Crystal  Symmetry  System  Method  Result
CaCoNiSi2  I-4m2, no. 119  -  optB86b-vdW  calculated band gap 0.00 eV
Au2CrPd  P4/mmm, no. 123  neutral Pd_Cr, relative to the pure elements, supercell of 32 atoms  r2SCAN meta-GGA  formation energy 0.24 eV
Pb2SeSn2Te3  Cm, no. 8  -  sX-LDA  calculated band gap 0.29 eV
Mn3Ti  P3m1, no. 156  neutral Va_Mn (site 1 of 5), supercell of 36 atoms  DFT (PBEsol)  mean outward shift of the defect site's first shell of neighbours -0.008 Å; largest shift of a host atom 0.132 Å